SG4 run on tetragonal Nb4Ba3KO12 (#123), neutral V_{Nb}, 40-atom host supercell finished: DOS within ~0.4 eV of EF = 0.105 states/eV per atom
r²SCAN run on tetragonal Zn6CuMn (#123), neutral V_{Cu}, 32-atom host supercell finished: DOS within ~0.4 eV of EF = 0.300 states/eV per atom, degree of spin polarisation around EF = -27.44 %, M_tot per cell = 14.4 Bohr magnetons, highest spin magnetic moment among all atomic sites = 3.777 Bohr magnetons
HSE run on BaAuIn2Si (I4mm), neutral Ba vacancy, 25-atom cell finished: DOS within ~0.4 eV of EF = 0.326 states/eV per atom
rev-vdW-DF2 run on orthorhombic GaCuZr (#44) finished: DOS within ~0.4 eV of EF = 0.647 states/eV per atom
vdW-DF2 run on rhombohedral AlZn2Au4Mg (#166), Ge_{Al}, substituted fraction x = 1/4 finished: DOS within ~0.4 eV of EF = 0.267 states/eV per atom
r²SCAN run on orthorhombic NiPt3La4 (#25) finished: DOS within ~0.4 eV of EF = 0.732 states/eV per atom
r2SCAN+rVV10 run on orthorhombic TiB (titanium monoboride) (#62), Ga_{B}, Ga doping level: 25% finished: DOS within ~0.4 eV of EF = 0.533 states/eV per atom
r²SCAN run on tetragonal MnCo2CSn (#123), Pd_{Co}, substituted fraction x = 1/12 finished: DOS within ~0.4 eV of EF = 0.559 states/eV per atom, degree of spin polarisation around EF = -33.64 %, M_tot per cell = 27.23 Bohr magnetons, highest spin magnetic moment among all atomic sites = 2.842 Bohr magnetons
r2SCAN+D3(BJ)+SOC run on trigonal Ge4Si5C3 (#156), neutral V_{Si} (site 4 of 5), 48-atom host supercell finished: DOS within ~0.4 eV of EF = 0.126 states/eV per atom
GGA-PBEsol run on tetragonal AgPt2Sc (#139), Zr_{Sc}, substituted fraction x = 1/8 finished: DOS within ~0.4 eV of EF = 0.361 states/eV per atom
HSE run on AgBrCl, neutral Br-on-Cl antisite in a sheet, 36-atom cell (remark: doubtful: the run may have ended in a false, metastable or unconverged electronic or spin state) finished: DOS within ~0.4 eV of EF = 0.700 states/eV per atom
rVV10 run on tetragonal Al3Ru2 (#139), Ti_{Ru}, substituted fraction x = 1/10 finished: DOS within ~0.4 eV of EF = 0.312 states/eV per atom